[r²SCAN and r²SCAN+rVV10] RuC4O4 (Ibam): max. polar LO freq. = 2099 cm^-1
[r2SCAN meta-GGA] Mo5Bi14O36 (C2): max. polar LO freq. = 901 cm^-1
[r2SCAN meta-GGA] InAlN2 (I-42d): max. polar LO freq. = 795 cm^-1
[r2SCAN meta-GGA] KSr(BH4)3 (Pna21): max. polar LO freq. = 2451 cm^-1
[r²SCAN and r²SCAN+rVV10] As2SO6 (P2_12_12): max. polar LO freq. = 1303 cm^-1
[r2SCAN meta-GGA] zinc titanium nitride (P3m1): max. polar LO freq. = 742 cm^-1
[r²SCAN and r²SCAN+rVV10] I-copper tungsten sulfide: max. polar LO freq. = 456 cm^-1
[r²SCAN and HSE06] orthorhombic CuTa2O6 (Pmmm): max. polar LO freq. = 941 cm^-1
[r2SCAN meta-GGA] Y2SiO4S (Pbcm): max. polar LO freq. = 1017 cm^-1
[r2SCAN meta-GGA] lanthanum aluminium oxide (Imma): max. polar LO freq. = 730 cm^-1
[r²SCAN and r²SCAN+rVV10] CuInTeS (Cc): max. polar LO freq. = 316 cm^-1
[r2SCAN meta-GGA] strontium fluorotitanate (R-3): max. polar LO freq. = 690 cm^-1
[r2SCAN meta-GGA] RbHTeOF4 (C2/c): max. polar LO freq. = 3433 cm^-1
[r2SCAN meta-GGA] NaAlSi3O8 (P-1): max. polar LO freq. = 1227 cm^-1
[r2SCAN meta-GGA] Zn2MoO7Se (P2_1): max. polar LO freq. = 962 cm^-1
[r²SCAN+rVV10 and HSE06] C8H8Br2CoN4 (I4122): max. polar LO freq. = 3219 cm^-1
[r²SCAN and r²SCAN+rVV10] Sb2Si3O9 (P6_3/m): max. polar LO freq. = 1126 cm^-1
[r2SCAN meta-GGA] LaLiO2 (P2_1/c): max. polar LO freq. = 652 cm^-1
[r2SCAN meta-GGA] Ba2CaB2O6 (C2/m): max. polar LO freq. = 1332 cm^-1
[r2SCAN meta-GGA] half-Heusler BiRhTi: max. polar LO freq. = 251 cm^-1
[r2SCAN meta-GGA] Ba4Sn3O10 (I4/mmm): max. polar LO freq. = 699 cm^-1
[r²SCAN+U and HSE06] FeBa2SbO6 (Fm-3m): max. polar LO freq. = 679 cm^-1
[r2SCAN meta-GGA] Bi6Ca4O13 (Amm2): max. polar LO freq. = 714 cm^-1
[r2SCAN meta-GGA] reidite (ZrSiO4) (I41/a): max. polar LO freq. = 1023 cm^-1